First-principles data

| Crystal | Space group | System | Theory | Work function [eV] |
|---|---|---|---|---|
| D022 NbAl3 | I4/mmm | (100) surface, 7.6 Å film | optB88-vdW | 4.54 |
| rhombohedral GeSb2Te4(10-11) | R-3m, no. 166 | t_film = 7.6 Å | r²SCAN | 4.92 |